First-principles data

Formula, Case, Method, Remark, Bader charge of the reacting Si atom at the transition state [e], Bader charge of the reacting O atom at the transition state [e], Bader charge of the reacting Cl atom at the transition state [e], Bader charge of the reacting H atom at the transition state [e]
"SiO2 (amorphous, free surface OH: 1.4 nm⁻²)", "etch step (*O)3Si(OH) + HCl(g) → (*O)2SiCl(OH) + *OH (HCl breaking the Si-O back bond), Si site with initial Si-O bond lengths of 1.62, 1.64, 1.64 and 1.66 Å, cleavage of the 1.66 Å bond, 1.45 nm² surface cell", r2SCAN+rVV10, "one patch of a glass that a learned potential made; one site of one small amorphous model; other bonds change too; the surface is metastable, as it has a lower form; charges from the smooth valence density", 3.14, -1.52, -0.70, 0.66